Computed values

Formula; Symmetry; Case; Method; Computed band gap Eg [eV]
α-cesium lead triiodide; #221; at a pressure of 3 GPa; HSE06@PBE; 1.3